Formula; Space group; System; Theory; Remark; Result
Sn4S7Te; R3m; +1% biaxial strain in the (0001) plane; LDA; -; atomic volume 24.0 Å³/atom
CoIn2MnO6; No. 14; -; PBE+U; -; formation energy from the elements -1.77 eV/atom
ordered Hf0.5Ti0.5N; No. 123; -; WC; -; formation energy from the elements -1.85 eV/atom
In6Se7; No. 11; -; PBE; doubtful: it includes the strain energy of another functional's geometry; formation energy from the elements -0.45 eV/atom
InCu2Sb; P-6m2; -; revPBE; -; "average DOS within approximately ±0.2 eV of the Fermi level 0.320 states/eV per atom; average vF 9.736 10⁵ m/s"
FeCo3; Pmm2; -3% biaxial strain in the (010) plane, other dimensions held; optB86b-vdW; -; "average DOS within approximately ±0.2 eV of the Fermi level 1.232 states/eV per atom; average vF 2.140 10⁵ m/s; spin polarisation near the Fermi level -35.52 %; highest spin magnetic moment among all atomic sites 2.230 μ_B"
ordered Ge0.25Si0.75O2; No. 10; -; optB88-vdW; -; orientationally averaged effective hole mass (harmonic average) 1.352 m_e
ordered Ge0.5Si0.5O2; No. 82; ε_biax = -2.4% in the (110) plane; PET-OMat-S (machine-learned potential); -; atomic volume 15.4 Å³/atom
BaH2; No. 62; uniaxial strain ∥ [100]: -2.4%; PBEsol; without LO-TO splitting; ω_max(Γ) 972 1/cm
SSeSn; No. 156; ε_biax = +0.8% in the (0001) plane; PBE+D3(BJ); -; εzz (z normal to the (0001) plane) -0.672 %
ordered K0.5Li0.5NbO3; No. 160; ε_biax = +1.6% in the (0001) plane; PBEsol; -; electron effective mass 1.77 m_e
Co2Pt2Zr; No. 139; -; r2SCAN; -; theoretical bandgap 0.00 eV